formula & symmetry & system & theory & result \\
\hline
Sr4SeTe3 & Cmmm & +1.2% uniaxial strain along [100] & PBEsol+D3 & computed band gap 1.7 eV \\
tetragonal W-Ru-Co compound W2RuCo & P4/mmm, tetragonal & - & r2SCAN-L & formation energy 0.1 eV/atom \\
trigonal cesium cerium bromide Cs2CeBr6 & P-3m1, trigonal & at the lattice parameters of Cs2CeCl6 & PET-OMat-S (machine-learned potential) & bulk modulus 20 GPa \\
tetragonal CH4Bi2O & P-42_1m, tetragonal & at 3 gigapascals & rVV10 & volume 18 Å³/atom \\